DFT results

- Ge-centred dangling bond with Si₂Ge back-bonds near the SiO2/Si0.5Ge0.5(001) interface with Si0.5Ge0.5 at its own relaxed lattice constant, 1.4 Å into the Si0.5Ge0.5 from interface 1, total charge 0, reaction: Ge• + HF → Ge-F + H: r2SCAN (remark: one path at one site in one model; the released atom ends up bonded, not free; not checked against measurements) E_TS − E_IS 1.71 eV, reverse activation energy 1.20 eV, reaction energy ΔE_r (E_FS − E_IS) 0.51 eV